Calculated properties

formula	symmetry	method	result	measured
Ti3Ta4NbC4	P3m1	MACE-MPA-0 (machine-learned potential)	shear modulus (Hill average) 74.38 GPa; Young's modulus (Hill average) 200.1 GPa; elastic constant C11 399.6 GPa; elastic constant C12 139.5 GPa; elastic constant C13 121.5 GPa; elastic constant C33 378.0 GPa	-
Ni₃Co₂	C2/m	MACE-MPA-0 (machine-learned potential)	shear modulus (Hill average) 114.6 GPa; Young's modulus (Hill average) 293.1 GPa; highest zone-centre vibration of the computed cell 252.4 cm⁻¹; Poisson's ratio (Hill average) 0.279; longitudinal speed of sound in a polycrystal 6.483 km/s; transverse speed of sound in a polycrystal 3.587 km/s	Co0.4Ni0.6 (alloy, Fm-3m): Young's modulus 199.07 GPa (film, electrodeposited)
Tl₂PdCl₆	Fm3̄m	PBEsol	shear modulus (Hill average) 9.04 GPa; Young's modulus (Hill average) 23.59 GPa; elastic constant C11 29.03 GPa; elastic constant C12 15.71 GPa; elastic constant C44 11.09 GPa	-
Hg₂CdSe₃	Cmc2₁	Stillinger-Weber (force field)	shear modulus (Hill average) 22.48 GPa; Young's modulus (Hill average) 58.97 GPa; highest zone-centre vibration of the computed cell 240.3 cm⁻¹; energy of mixing from CdSe and HgSe in the P63mc structure 0.041 meV/atom; Poisson's ratio (Hill average) 0.312; longitudinal speed of sound in a polycrystal 3.328 km/s	-
La4PSb2As	Cmmm	SevenNet-l3i5 (machine-learned potential)	shear modulus (Hill average) 29.73 GPa; Young's modulus (Hill average) 75.93 GPa; highest zone-centre vibration of the computed cell 172.1 cm⁻¹; energy of mixing from La4PAs3 and La4PSb3 in the Cmmm structure 51.00 meV/atom; Poisson's ratio (Hill average) 0.277; longitudinal speed of sound in a polycrystal 4.051 km/s	-
ReMoS₄	Pm	PET-OMat-S+D3(BJ) (machine-learned potential)	shear modulus (Hill average) 34.90 GPa; Young's modulus (Hill average) 84.58 GPa; Poisson's ratio (Hill average) 0.211	-
AgCo₃	Pmmn	EAM (force field)	shear modulus (Hill average) 44.45 GPa; Young's modulus (Hill average) 122.0 GPa; Poisson's ratio (Hill average) 0.372; longitudinal speed of sound in a polycrystal 4.860 km/s; transverse speed of sound in a polycrystal 2.193 km/s; elastic Debye temperature 314.9 K	-
Bi₄Pb₈IBr₃	R3̄m	PET-MAD-S 1.6 (machine-learned potential)	shear modulus (Hill average) 11.42 GPa; Young's modulus (Hill average) 30.54 GPa; elastic constant C11 50.68 GPa; elastic constant C12 19.73 GPa; elastic constant C13 26.39 GPa; elastic constant C33 35.95 GPa	-
BeSiP2	I-42d	HSE06	shear modulus (Hill average) 76.88 GPa; Young's modulus (Hill average) 184.1 GPa; elastic constant C11 177.8 GPa; elastic constant C12 60.96 GPa; elastic constant C13 63.35 GPa; elastic constant C33 182.5 GPa	-
Sc₄S	R3̄m	PET-MAD-S 1.6 (machine-learned potential)	shear modulus (Hill average) 30.60 GPa; Young's modulus (Hill average) 79.03 GPa; elastic constant C11 122.9 GPa; elastic constant C12 30.72 GPa; elastic constant C13 33.99 GPa; elastic constant C33 125.5 GPa	-
MgHfBi	I4/mmm	MACE-MPA-0 (machine-learned potential)	shear modulus (Hill average) 19.98 GPa; Young's modulus (Hill average) 53.84 GPa; elastic constant C11 85.24 GPa; elastic constant C12 50.37 GPa; elastic constant C13 40.36 GPa; elastic constant C33 96.89 GPa	-
Co2Pt6Cu5Ni3	C2	EAM (force field)	shear modulus (Hill average) 54.96 GPa; Young's modulus (Hill average) 150.4 GPa; highest zone-centre vibration of the computed cell 266.5 cm⁻¹; Poisson's ratio (Hill average) 0.368; longitudinal speed of sound in a polycrystal 4.175 km/s; transverse speed of sound in a polycrystal 1.906 km/s	-
La2PbI2	R-3m	rVV10	shear modulus (Hill average) 12.41 GPa; Young's modulus (Hill average) 31.84 GPa; elastic constant C11 49.80 GPa; elastic constant C12 15.91 GPa; elastic constant C13 15.49 GPa	-
CdZnCu₄O₈	F4̄3m	SevenNet-l3i5 (machine-learned potential)	shear modulus (Hill average) 24.94 GPa; Young's modulus (Hill average) 70.65 GPa; highest zone-centre vibration of the computed cell 601.3 cm⁻¹; energy of mixing from Cu2ZnO4 and Cu2CdO4 in the Fd-3m structure 11.73 meV/atom; Poisson's ratio (Hill average) 0.416; longitudinal speed of sound in a polycrystal 5.419 km/s	-
NbCrCN	R3m	PET-OMat-S (machine-learned potential)	shear modulus (Hill average) 71.11 GPa; Young's modulus (Hill average) 195.2 GPa; elastic constant C11 461.1 GPa; elastic constant C12 187.4 GPa; elastic constant C13 165.6 GPa; elastic constant C33 363.3 GPa	-
Sn₂Cd₂P₃As	C2	PET-OMat-S+D3(BJ) (machine-learned potential)	shear modulus (Hill average) 28.33 GPa; Young's modulus (Hill average) 73.29 GPa; highest zone-centre vibration of the computed cell 337.8 cm⁻¹; Poisson's ratio (Hill average) 0.293; longitudinal speed of sound in a polycrystal 4.386 km/s; transverse speed of sound in a polycrystal 2.371 km/s	-